Simulation summary

According to HSE06, an interstitial iron atom (Fe_i) in gallium mononitride (charge +2, spin 2, about Cs symmetry, nucleus: Fe with 3 N at 1.93 to 2.08 Å and 6 Ga at 2.31 to 2.60 Å, part of the defect and with the most spin) (remark: transition-metal guests' couplings missed their lab check; the orbital term is left out, and may be large) has a principal ⁵⁷Fe hyperfine value (smallest in size) of -4.98 MHz, a principal ⁵⁷Fe hyperfine value (middle in size) of -18.1 MHz, a principal ⁵⁷Fe hyperfine value (largest in size) of -22.8 MHz and a core-polarization part of the isotropic ⁵⁷Fe hyperfine coupling of -27.9 MHz.
At the HSE06 level, Fe on Ti's site in rutile TiO2 [P42/mnm] (charge +2, spin 2, about Cs symmetry, nucleus: Fe with 6 O at 1.76 to 1.91 Å, part of the defect and with the most spin) (remark: transition-metal guests' couplings missed their lab check; the orbital term is left out, and may be large) shows a principal ⁵⁷Fe hyperfine value (smallest in size) of -10.5 MHz, a principal ⁵⁷Fe hyperfine value (middle in size) of -12.1 MHz, a principal ⁵⁷Fe hyperfine value (largest in size) of -13.9 MHz and a core-polarization part of the isotropic ⁵⁷Fe hyperfine coupling of -21.4 MHz.
At the HSE06 level, substitutional iron on the hafnium site (FeHf) in monoclinic hafnium dioxide [#14] (charge -2, spin 2, about C1 symmetry, nucleus: Fe with 6 O at 2.09 to 2.32 Å, part of the defect and with the most spin) (remark: transition-metal guests' couplings missed their lab check; the orbital term is left out, and may be large) shows a principal ⁵⁷Fe hyperfine value (smallest in size) of -10.7 MHz, a principal ⁵⁷Fe hyperfine value (middle in size) of -26.7 MHz, a principal ⁵⁷Fe hyperfine value (largest in size) of -29.4 MHz and a core-polarization part of the isotropic ⁵⁷Fe hyperfine coupling of -31.7 MHz.